Calculated properties

| crystal | symmetry | case | functional | remark | result |
|---|---|---|---|---|---|
| Si(100)-(2×1), with one OH and one H on each dimer, and every OH on the same side of the row | - | surface Si atom (bonded to O and 2 Si, and to O of the adsorbate; 1.4 Å below the adsorbate-free surface's top heavy atom) beside reacted MeSO3H (split into CH4O2S (with no bond to the surface) and O (on Si)), coverage 0.85 per nm² | HSE06 ΔSCF on r2SCAN+rVV10 geometries | its lab check passed, but had no case like this; other products may be lower | Si 2p3/2 core-level binding energy (CLBE, from the surface's pre-adsorption vacuum level, aligned to one measured peak) 105.37 eV; EB(Si 2p3/2) − EB(substrate Si 2p3/2) 1.69 eV |
| amorphous SiO2 with 4.1 OH per nm² | - | loss peak (mostly the O-H stretch of OH bonded to Si) in the infrared difference spectrum (after less before, reacting groups only, field normal to the surface, 20 cm-1 line width) of the step O-H* + SiMe3(OEt) → O-SiMe3* + EtOH, 1.5 nm² cell | r2SCAN+rVV10 | not checked against measurements; one small patch, and a learned potential made the glass; the product may have lower forms | equivalent single-line IR intensity of the bleach (peak-height basis, per cell) 5.0 km/mol |
| bixbyite In₂O₃ | Ia3̄ | N interstitial, spin-1 center in the +1 charge state, symmetry close to C1 | r2SCAN on HSE06 geometries | such values missed their lab check; not corrected for spin contamination | axial ZFS DSS from the spin-spin interaction alone 33448 MHz; absolute value of the rhombic ZFS parameter E (spin-spin part) 340 MHz |
| amorphous indium-gallium oxide (1:5 In:Ga) | - | Ga atom (bonded to 4 O; 3.43 Å from the defect) at an O vacancy (charge 0; the missing O was bonded to 3 Ga; nearest metals Ga at 1.4 Å, Ga at 1.5 Å, Ga at 2.3 Å, Ga at 2.7 Å and Ga at 3.4 Å) | HSE06 on r2SCAN geometries | such values missed their lab check; a learned potential made the glass; includes a lasting rearrangement of the glass | ⁷¹Ga QCC (C_Q) 18.0 MHz |
| electron-induced dipolar dissociation of gaseous SbCl₂I into I⁻ and SbCl₂⁺ | - | - | CCSD(T)//ωB97X-D3(BJ) | not checked against measurements | thermochemical threshold at 0 K 7.44 eV |
| CH2C(C)CH adsorbed on Ru(0001) | - | - | RPBE//rev-vdW-DF2 | the same calculation in rev-vdW-DF2 missed its lab check | formation energy referenced to gas-phase CH₄ and H₂ 5.41 eV |
| α-Al₂O₃ | R3̄c | vacancy on the Al sublattice adjacent to a Si substitutional on Al, charge 0, spin 1, about C1 symmetry, nucleus: O with 3 Al at 1.87 to 1.94 Å, with the most spin, mean of 2 alike | r2SCAN on HSE06 geometries | - | nuclear quadrupole coupling constant of ¹⁷O -11.4 MHz; spin-up minus spin-down electron count in the atom's Voronoi cell 0.703 electrons |
| the reaction Mo(CO)(NO)* → Mo(CO)* + NO* on Mo(321) | - | - | r2SCAN+rVV10//rev-vdW-DF2 | this method puts whole depositions too far uphill | surface reaction energy ΔE, each adsorbate in its own cell 0.34 eV |